Ti5ON4 in R-3m
functional: GGA-PBEsol
logarithmic average phonon frequency ω_log: 26.2 meV
defect-free London length λ_L: 45 nm
superconducting coherence length in the clean limit: 16 nm
superconducting gap variation over the Fermi surface: 43 %
λ × mean-squared phonon energy: 1342 meV²

Nb4C3N in R-3m
functional: GGA-PBEsol
logarithmic average phonon frequency ω_log: 22.1 meV
defect-free London length λ_L: 45 nm
superconducting coherence length in the clean limit: 25 nm
superconducting gap variation over the Fermi surface: 36 %
λ × mean-squared phonon energy: 1242 meV²

In3S4 in Fd-3m
functional: GGA-PBEsol
logarithmic average phonon frequency ω_log: 10.7 meV
defect-free London length λ_L: 81 nm
superconducting coherence length in the clean limit: 33 nm
superconducting gap variation over the Fermi surface: 24 %
λ × mean-squared phonon energy: 356 meV²

Y6Al2N in Fm-3m
functional: GGA-PBEsol
logarithmic average phonon frequency ω_log: 18.5 meV
defect-free London length λ_L: 91 nm
superconducting coherence length in the clean limit: 991 nm
λ × mean-squared phonon energy: 273 meV²

Sc4GeS3 in Pmmm, spin-orbit: if heavy
functional: r²SCAN
logarithmic average phonon frequency ω_log: 22.1 meV
intrinsic London penetration depth from r²SCAN, with any correction for spin-orbit coupling: 53 nm
coherence length ξ of the defect-free superconductor from r2SCAN, with any correction for spin-orbit interaction: 2327 nm
product λ⟨ω²⟩ of EPC constant and mean square phonon frequency in r2SCAN, with any SOC correction: 228 meV²